1. second transition state in the aqueous cleavage of the Si-O bond of SiF3-OSiH3 (a cluster model of SiO2) by acid hydrolysis with H3O⁺, 3 further explicit waters, etchant at 1 mol/L, associative path; at this point: H transfer: B3LYP-D4/C-PCM distance between the central Si and the leaving O 1.633 Å, imaginary frequency magnitude 499 1/cm
2. isolated neutral Fe–Co atom pair, lowest electronic state found, relative to the separated-atom limit: scalar-relativistic Hartree-Fock (remark: not checked against measurements) interaction potential at an internuclear distance of 2 Å 2.819 eV
3. Ru (space group P63/mmc), in biaxial tension in (10-10), equal strains in the plane, free along its normal: r²SCAN (remark: past the first instability in r2SCAN) out-of-plane strain at 15% biaxial strain -9.6 %, out-of-plane strain at 16% biaxial strain -10.9 %
4. zinc-blende GaAs, H_i–N_As pair, defect charge +1, point group C3v: r²SCAN defect bond length d_H-N from a single-k-point calculation in the 64-site supercell 1.026 Å, net μ_spin 0 Bohr magnetons